First-principles data

ferroelectric orthorhombic (Pca2_1) Hf0.5Zr0.5O2(111) sandwiched between short-circuited Ir(111) electrodes, 6 cation planes thick, ordered alloy, fcc Ir strained to fit the film, abrupt single-domain model, polarization counted from cubic fluorite, with 1/2 O removed and 1/2 N added for each outermost cation at its top interface, polarized toward the top interface / PBEsol on r2SCAN+rVV10 geometries (remark: not checked against measurements; includes any change in the interface's reconstruction) / energy change from the stoichiometric interface (relative to O2 and N2 at 0 K, uncorrected): 2.42 eV per O replaced
hydroxylated wurtzite ZnO(0001), with 5.6 bridging OH per nm², ordered monolayer of the aminosilane C8H21NSi (O-H* + R-SiMe2(NMe2) → O-SiMe2R* + HNMe2, R = butyl), 2.22 molecules per nm², 2 per cell / BEEF-vdW on rev-vdW-DF2 geometries (remark: not checked against measurements; the polar slab has an unscreened field) / reaction energy per molecule relative to the uncoated surface and gas-phase molecules (negative = favorable): -0.98 eV
bare Ta(110) surface, ordered monolayer of the phosphonic acid C11H25O4P (R-PO(OH)2 → RPO3H* + ½ H2, R = 11-hydroxyundecyl), 3.72 molecules per nm², 2 per cell / rev-vdW-DF2 (remark: not checked against measurements) / reaction energy per molecule relative to the uncoated surface and gas-phase molecules (negative = favorable): -3.92 eV / area-normalized reaction energy with respect to the uncoated substrate and the vapor (negative values favorable): -14.6 eV/nm² / bare-substrate work function: 5.02 eV
bare TiN(111), ending in Ti, surface Ti atom (bonded to 3 N, and to O of the adsorbate; level with the adsorbate-free surface's top heavy atom; one of 6 alike) beside reacted RuO4 (split into Ru (on Ti) and 4 × O (on Ti)), coverage 1.08 per nm² / RPBE ΔSCF on r2SCAN+rVV10 geometries (remark: its lab check passed, but had no case like this; other products may be lower) / ΔEB(Ti 2p3/2) relative to the substrate line: -0.29 eV
gaseous Cu(nacnac)(NCMe), name: (acetonitrile)(N,N'-dimethyl-2,4-pentanediiminato)copper / G0W0@ωB97X-D3(BJ)//ωB97X-D3(BJ) (remark: not checked against measurements) / binding energy of occupied level 19, counted from the highest, with levels of like energy grouped: 15.0 eV / binding energy of occupied level 20, counted from the highest, with levels of like energy grouped: 15.5 eV / binding energy of occupied level 21, counted from the highest, with levels of like energy grouped: 15.9 eV / binding energy of occupied level 22, counted from the highest, with levels of like energy grouped: 15.9 eV / binding energy of occupied level 23, counted from the highest, with levels of like energy grouped: 16.7 eV / binding energy of occupied level 24, counted from the highest, with levels of like energy grouped: 17.3 eV
reaction ZrCp2Cl2(g) + 2 SiH4(g) → ZrSi2(s) + 2 CpH(g) + 2 H2(g) + 2 HCl(g) / RPBE//rev-vdW-DF2 (remark: this method missed its lab check, putting depositions too far uphill) / electronic reaction energy ΔEr: 2.83 eV / Gibbs free energy of reaction at 200 °C and 1 bar partial pressure of each gas: 0.91 eV / Gibbs free energy of reaction at 300 °C and 1 bar partial pressure of each gas: 0.52 eV / Gibbs free energy of reaction at 400 °C and 1 bar partial pressure of each gas: 0.13 eV
bilayer of GaSe-type Ga2SSe (S-Ga-Ga-Se from the bottom) sliding from AbbA BaaB to AbbA CbbC stacking, sites lettered from the bottom, anions in capitals / optB86b-vdW (remark: not checked against measurements; sensitive to the choice of valence shells) / interlayer binding energy (in AbbA CbbC stacking): 18.83 meV/Å² / sliding barrier out of AbbA CbbC stacking: 14.35 meV per unit cell / sliding barrier per area (out of AbbA CbbC stacking): 1.221 meV/Å² / ΔEs per unit cell, starting from AbbA BaaB stacking: 12.83 meV per unit cell / peak interlayer shear stress (out of AbbA CbbC stacking): 295 MPa
a-InGaZnO (In:Ga:Zn = 1:3:2), Zn atom (neighbours O at 1.93, 2.04, 2.04 and 2.13 Å; nearest metal In at 2.97 Å; 3.3 Å from the defect) at an O vacancy holding one H (charge 0; as H on metal; the missing O was bonded to 1 In and 2 Ga; nearest metals Ga at 1.8 Å, Ga at 2.0 Å, In at 2.4 Å, Zn at 3.3 Å and In at 3.6 Å) / HSE06 on r2SCAN geometries (remark: a learned potential made the glass; this form is never the stable one in HSE06) / Ns↑ − Ns↓ in the atom's PAW sphere: 0.006 electrons / p spin population ρp inside the atom's PAW sphere: 0.003 electrons / d spin density integrated over the atom's PAW sphere: 0.003 electrons
O diffusion along the metastable form of the coincidence interface of Mo(110) with two sheets of graphene, matched at 16:22 surface cells, rotated by 6.2°, graphene strained by -0.1% and -2.6% / r2SCAN+rVV10 (remark: the same calculation in r2SCAN missed its lab check; an idealized interface; the clean interface may be only metastable) / energy of substitutional O relative to the lowest-energy O configuration there: 0.87 eV
Mo3Al (Pm-3n), B trapped at a vacancy of Mo, B next to 11 Mo and 1 Al, one Al atom moved from its own site to a site of Mo / r2SCAN+rVV10 on rescaled r2SCAN geometries (remark: not checked against measurements) / binding energy of interstitial boron to the vacancy excluding ZPE (positive for attraction): 3.41 eV / zero-point-corrected vacancy binding energy E_bind of interstitial B (ZPE from r2SCAN, positive when binding is favorable): 3.48 eV
gaseous Pd(OAc)2, name: bis(acetato)palladium / binary-encounter-Bethe (BEB) theory on G0W0 levels//ωB97X-D3(BJ) (remark: not checked against measurements) / total ionization cross section at an incident electron energy of 70 eV: 21.3 Å² / total ionization cross section at an incident electron energy of 100 eV: 21.5 Å² / total ionization cross section at an incident electron energy of 200 eV: 18.2 Å² / total ionization cross section at an incident electron energy of 500 eV: 11.2 Å² / total ionization cross section at an incident electron energy of 1000 eV: 6.95 Å²
molybdenum disilicide, [1-10] step on the (110) surface, C11b structure, unreconstructed, one layer high, from the vicinal (3 3 -2) surface with terraces 11.7 Å wide, third lowest-energy edge termination in PBEsol at midway chemical potentials, whose least coordinated atom is Mo with 5 neighbours, with 1 fewer Si atom per period than the crystal and its terraces would have, mean over the Si atoms with 8 neighbours within 3.13 Å / GGA-PBEsol / outward relaxation perpendicular to the vicinal surface relative to the bulk-terminated position: -0.03 Å / mean bond strain with respect to the bulk crystal: -0.1 %
the aqueous cleavage of the Si-O bond of Si(CH3)(OH)2-OSiH3 (a cluster model of a low-k organosilicate) by water, 2 further explicit waters, in pure water, associative path / ωB97M-V/C-PCM//B3LYP-D4 (remark: this method missed its lab check; in ωB97M-V/SMD it lies below a neighboring minimum, so is no barrier from that side) / relative Gibbs energy of TS2 (hydrogen transfer, 25 °C, separated reactants as zero): 114.0 kJ/mol
amorphous Ga2O3, O atom (bonded to 3 Ga; 3.69 Å from the defect) at interstitial H (charge +1; as a hydroxyl; nearest metals Ga at 2.4 Å, Ga at 2.5 Å, Ga at 2.5 Å, Ga at 2.6 Å and Ga at 3.0 Å) / r²SCAN (remark: not checked against measurements; a learned potential made the glass; without the cell's charged background, about 0.2 eV higher per unit of positive charge; with the core hole its sign may differ) / initial-state ΔBE(O 1s) vs. the O mean in the defect-free film: 0.25 eV / change in the atom's initial-state O 1s binding energy on introducing the defect: 0.07 eV
Si vacancy with added 2 H near the interface of HfO2 on Si(001), 3.1 Å into the Si from interface 1, the upper (001) face of Si against HfO2 / TASK (remark: one site in one model; one charge is only metastable; the same calculation in HSE06 missed its lab check) / energy of the +1/0 charge transition level above the valence-band maximum of silicon: -0.32 eV / energy of the -1/-2 charge transition level above the valence-band maximum of silicon: 1.44 eV
c-boron nitride, Si-on-B substitution complexed with a vacancy on the B sublattice (SiB–VB), charge -1, spin 1/2, about Cs symmetry, nucleus: Si with 4 N at 1.62 to 1.74 Å, part of the defect, 3.97 Å from the atom with the most spin / PBEsol on HSE06 geometries / site spin magnetisation (Voronoi-cell integration): 0.004 electrons